Formula; Space group; Method; Result
Mn23C6; No. 225; r2SCAN; "mean onsite force constant of the manganese atoms 186 N/m; mean onsite force constant of the carbon atoms 146 N/m"
RbCeSe2; No. 166; r²SCAN+rVV10; "mean onsite force constant of the rubidium atoms 34 N/m; mean onsite force constant of the cerium atoms 115 N/m; mean onsite force constant of the selenium atoms 73 N/m"
Hg2CdTeSe2; No. 36; r²SCAN+rVV10; "mean onsite force constant of the mercury atoms 64 N/m; mean onsite force constant of the cadmium atoms 81 N/m; mean onsite force constant of the tellurium atoms 105 N/m; mean onsite force constant of the selenium atoms 108 N/m"
PtSn4; No. 68; r2SCAN; "mean onsite force constant of the platinum atoms 120 N/m; mean onsite force constant of the tin atoms 84 N/m"
NiSbF5; P-1; r²SCAN+U; "mean onsite force constant of the nickel atoms 230 N/m; mean onsite force constant of the antimony atoms 281 N/m; mean onsite force constant of the fluorine atoms 115 N/m"
RbMgP; P4/nmm; r²SCAN+rVV10; "mean onsite force constant of the rubidium atoms 34 N/m; mean onsite force constant of the magnesium atoms 93 N/m; mean onsite force constant of the phosphorus atoms 98 N/m"
BaGe (barium monogermanide); No. 63; r2SCAN; "mean onsite force constant of the barium atoms 54 N/m; mean onsite force constant of the germanium atoms 70 N/m"
RhSbO4; No. 109; r2SCAN; "mean onsite force constant of the rhodium atoms 516 N/m; mean onsite force constant of the antimony atoms 525 N/m; mean onsite force constant of the oxygen atoms 266 N/m"
NaBaP; No. 189; r²SCAN+rVV10; "mean onsite force constant of the sodium atoms 36 N/m; mean onsite force constant of the barium atoms 63 N/m; mean onsite force constant of the phosphorus atoms 64 N/m"
LaO(O2); Cmcm; r2SCAN; "mean onsite force constant of the lanthanum atoms 185 N/m; mean onsite force constant of the oxygen atoms 202 N/m"
GaGeMoO6; No. 102; r²SCAN+U; "mean onsite force constant of the gallium atoms 257 N/m; mean onsite force constant of the germanium atoms 377 N/m; mean onsite force constant of the molybdenum atoms 527 N/m; mean onsite force constant of the oxygen atoms 258 N/m"
Tb3Cu3Sb4; No. 220; r2SCAN; "mean onsite force constant of the terbium atoms 93 N/m; mean onsite force constant of the copper atoms 95 N/m; mean onsite force constant of the antimony atoms 122 N/m"
Ho2Ti2O7; Fd-3m; r2SCAN; "mean onsite force constant of the holmium atoms 197 N/m; mean onsite force constant of the titanium atoms 290 N/m; mean onsite force constant of the oxygen atoms 200 N/m"
VSe5; No. 63; r²SCAN+rVV10; "mean onsite force constant of the vanadium atoms 216 N/m; mean onsite force constant of the selenium atoms 117 N/m"
Nb2O3 (niobium sesquioxide); No. 15; r2SCAN; "mean onsite force constant of the niobium atoms 400 N/m; mean onsite force constant of the oxygen atoms 208 N/m"
MnAs2O6; No. 162; r²SCAN+U; "mean onsite force constant of the manganese atoms 105 N/m; mean onsite force constant of the arsenic atoms 604 N/m; mean onsite force constant of the oxygen atoms 282 N/m"
GeTe2F12; No. 58; r²SCAN+rVV10; "mean onsite force constant of the germanium atoms 581 N/m; mean onsite force constant of the tellurium atoms 518 N/m; mean onsite force constant of the fluorine atoms 157 N/m"
Fe5Si; No. 164; r2SCAN; "mean onsite force constant of the iron atoms 188 N/m; mean onsite force constant of the silicon atoms 126 N/m"
stannite copper zinc silicon sulfide; No. 121; r2SCAN; "mean onsite force constant of the copper atoms 70 N/m; mean onsite force constant of the zinc atoms 99 N/m; mean onsite force constant of the silicon atoms 275 N/m; mean onsite force constant of the sulfur atoms 177 N/m"
InGa3O6; Cm; r2SCAN; "mean onsite force constant of the indium atoms 283 N/m; mean onsite force constant of the gallium atoms 322 N/m; mean onsite force constant of the oxygen atoms 240 N/m"
Na6MnTe4; No. 186; r²SCAN+rVV10; "mean onsite force constant of the sodium atoms 27 N/m; mean onsite force constant of the manganese atoms 94 N/m; mean onsite force constant of the tellurium atoms 66 N/m"
EuMnSbF; No. 129; r2SCAN; "mean onsite force constant of the europium atoms 79 N/m; mean onsite force constant of the manganese atoms 92 N/m; mean onsite force constant of the antimony atoms 115 N/m; mean onsite force constant of the fluorine atoms 59 N/m"
ZrSnSeS3; No. 31; r²SCAN+rVV10; "mean onsite force constant of the zirconium atoms 142 N/m; mean onsite force constant of the tin atoms 155 N/m; mean onsite force constant of the selenium atoms 116 N/m; mean onsite force constant of the sulfur atoms 113 N/m"
Na2MgCl4; No. 55; r2SCAN; "mean onsite force constant of the sodium atoms 32 N/m; mean onsite force constant of the magnesium atoms 85 N/m; mean onsite force constant of the chlorine atoms 59 N/m"
Cs2PdF6; No. 225; r2SCAN; "mean onsite force constant of the cesium atoms 31 N/m; mean onsite force constant of the palladium atoms 804 N/m; mean onsite force constant of the fluorine atoms 133 N/m"
MgNiGeO4; No. 74; r²SCAN+U; "mean onsite force constant of the magnesium atoms 196 N/m; mean onsite force constant of the nickel atoms 224 N/m; mean onsite force constant of the germanium atoms 528 N/m; mean onsite force constant of the oxygen atoms 252 N/m"
GaSe; P-6m2; r²SCAN+rVV10; "mean onsite force constant of the gallium atoms 152 N/m; mean onsite force constant of the selenium atoms 134 N/m"
CaB2C6; No. 42; r2SCAN; "mean onsite force constant of the calcium atoms 90 N/m; mean onsite force constant of the boron atoms 562 N/m; mean onsite force constant of the carbon atoms 596 N/m"
beta-MoSi2; P6222; r2SCAN; "mean onsite force constant of the molybdenum atoms 327 N/m; mean onsite force constant of the silicon atoms 183 N/m"
SrYO(BO3); No. 62; r2SCAN; "mean onsite force constant of the strontium atoms 138 N/m; mean onsite force constant of the yttrium atoms 244 N/m; mean onsite force constant of the boron atoms 595 N/m; mean onsite force constant of the oxygen atoms 262 N/m"
In2SiTe; I-42d; r²SCAN+rVV10; "mean onsite force constant of the indium atoms 112 N/m; mean onsite force constant of the silicon atoms 162 N/m; mean onsite force constant of the tellurium atoms 92 N/m"
BaAl4Sb2O12; No. 87; r2SCAN; "mean onsite force constant of the barium atoms 77 N/m; mean onsite force constant of the aluminum atoms 318 N/m; mean onsite force constant of the antimony atoms 654 N/m; mean onsite force constant of the oxygen atoms 270 N/m"